Calculations on Co(CO)3(NO) adsorbed on a full inhibitor layer of aniline (bound by aniline → C6H6N* + ½ H2; 4.5 per nm²) on clean TiN(100) (surface cell area 1.78 nm², p = 10 Pa) with transition-state theory on r2SCAN+rVV10 (remark: not checked against measurements; with estimated vibrations) yield a log10(θ) at adsorption-desorption equilibrium for the intact molecule, 250 °C, reactions ignored of -10.7.
With transition-state theory on optB88-vdW//r2SCAN+rVV10, we obtain for RuO4 adsorbed on a full inhibitor layer of 1-octanethiol (bound by OctSH → C8H17S* + ½ H2; 5.7 per nm²), less one molecule per cell, on clean (0001) surface of ruthenium (surface cell area 1.57 nm², p = 10 Pa) (remark: not checked against measurements; its electronic state is in doubt; the reference layer relaxed to a lower form; with estimated vibrations) a log10(θ) at adsorption-desorption equilibrium for the intact molecule, 250 °C, reactions ignored of 0.0.
Calculations on bis(ethylcyclopentadienyl)ruthenium adsorbed on aminated monoclinic HfO2(001) with 3.8 × 10¹⁴ cm⁻² bridging NH2 and 3.8 × 10¹⁴ cm⁻² bridging OH (surface cell area 1.06 nm², p = 10 Pa) with transition-state theory on optB88-vdW//r2SCAN+rVV10 (remark: not checked against measurements; crowded by its periodic images; the slab has a lower form) yield a log10(θ) at adsorption-desorption equilibrium for the intact molecule, 250 °C, reactions ignored of -4.0.
With transition-state theory on ωB97M-V//r2SCAN+rVV10, we obtain for H2 adsorbed on a full inhibitor layer of ethanol (bound by EtOH + OH* → C2H5O* + H2O; 3.4 per nm²) on amorphous WO3 with 4.1 OH/nm² (model of the native oxide on W) (surface cell area 1.46 nm², p = 10 Pa) (remark: r2SCAN+rVV10 missed its lab check on layers' densities and losses; one patch of a glass that a learned potential made) a log10(θ) at adsorption-desorption equilibrium for the intact molecule, 250 °C, reactions ignored of -7.2.
Calculations on H2 adsorbed on a full inhibitor layer of (dimethylamino)dimethyl(octyl)silane (bound by SiMe2(nOct)(NMe2) + H* → SiC10H23* + C2H7N; 2.8 per nm²) on amorphous SiO2 film surface with an areal OH density of 4.1/nm² (surface cell area 1.45 nm², p = 10 Pa) with transition-state theory on r2SCAN+rVV10 (remark: this method missed its lab check on layers' densities and losses; one patch of a glass that a learned potential made; the reference surface relaxed to a lower form; the slab has a lower form) yield a log10(θ) at adsorption-desorption equilibrium for the intact molecule, 250 °C, reactions ignored of -8.8.
With transition-state theory on HSE06-D3(BJ)//r2SCAN+rVV10, we obtain for (1-ethyl-1,4-cyclohexadiene)(ethylbenzene)ruthenium adsorbed on (0001)-oriented 4H-SiC whose topmost Si atoms each carry one chemisorbed H (surface cell area 0.98 nm², p = 10 Pa) (remark: not checked against measurements; crowded by its periodic images; on the hexagonally stacked one of this polytype's two terraces) a log10(θ) at adsorption-desorption equilibrium for the intact molecule, 250 °C, reactions ignored of -5.7.
Calculations on (1-ethyl-1,4-cyclohexadiene)(ethylbenzene)ruthenium adsorbed on a full inhibitor layer of aniline (bound by aniline → C6H6N* + ½ H2; 5.4 per nm²), less one molecule per cell, on bare Cu(111) (1.48 nm² cell, gas at 10 Pa) with transition-state theory on optB88-vdW//r2SCAN+rVV10 (remark: not checked against measurements; with estimated vibrations) yield a log10(θ) at adsorption-desorption equilibrium for the intact molecule, 250 °C, reactions ignored of -7.3.
Calculations on tricarbonyl(trimethylenemethane)ruthenium adsorbed on a full inhibitor layer of butylphosphonic acid (bound by BuPO3H2 + OH* → PC4H10O3* + H2O; 3.4 per nm²), less one molecule per cell, on a-MoO3 surface (4.1 OH nm⁻²) representing the native oxide of molybdenum (surface cell area 1.46 nm², p = 10 Pa) with transition-state theory on r2SCAN+rVV10 (remark: not checked against measurements; a structure isn't fully relaxed; one patch of a glass that a learned potential made; the reference layer relaxed to a lower form; with estimated vibrations) yield a log10(θ) at adsorption-desorption equilibrium for the intact molecule, 250 °C, reactions ignored of -8.6.